Computed values

monoclinic C<sub>13</sub>H<sub>14</sub>N<sub>4</sub>S (Pc, #7) / r2SCAN+rVV10 / n(S 3p) per atom summed over filled states 4.5 / occupied S 3p band centre relative to the VBM -0.99 eV
Rb5CoO2Se (P4/mmm) / r2SCAN+rVV10 / n(Rb 4p) per atom summed over filled states 6.0 / occupied Rb 4p band centre relative to the VBM -12.45 eV / n(Co 3d) per atom summed over filled states 7.5 / occupied Co 3d band centre relative to the VBM -1.80 eV / n(O 2p) per atom summed over filled states 5.2 / occupied O 2p band centre relative to the VBM -3.51 eV
monoclinic ordered Cd<sub>0.5</sub>Zn<sub>0.5</sub>S (Cm, #8) / r2SCAN / n(Cd 4d) per atom summed over filled states 10 / occupied Cd 4d band centre relative to the VBM -7.69 eV / n(Zn 3d) per atom summed over filled states 10 / occupied Zn 3d band centre relative to the VBM -6.05 eV / n(S 3p) per atom summed over filled states 5.2 / occupied S 3p band centre relative to the VBM -2.30 eV
CeRu4B4 (I41/acd) / r2SCAN / n(Ce 5d) per atom summed over filled states 2.3 / band center ε_5d − E<sub>F</sub> of occupied Ce states -3.10 eV / n(Ce 4f) per atom summed over filled states 1.0 / band center ε_4f − E<sub>F</sub> of occupied Ce states -1.02 eV / n(Ru 4d) per atom summed over filled states 7.1 / band center ε_4d − E<sub>F</sub> of occupied Ru states -2.87 eV